C3Sc2Ti4 in No. 12 was studied in r2SCAN, where its density of states N(E) averaged over approximately EF ± 0.2 eV equals 0.627 states/eV per atom.
Within LDA, LaZnGe2Si in I4mm is found to have a density of states N(E) averaged over approximately EF ± 0.2 eV of 0.346 states/eV per atom.
Within HSE06, Lu4N2SSn in No. 187 (on the lattice of Sc4SnN2S) is found to have a density of states N(E) averaged over approximately EF ± 0.2 eV of 0.211 states/eV per atom.
Within MS-PBEl, Ga2Hg2Sr in No. 139 is found to have a density of states N(E) averaged over approximately EF ± 0.2 eV of 0.366 states/eV per atom.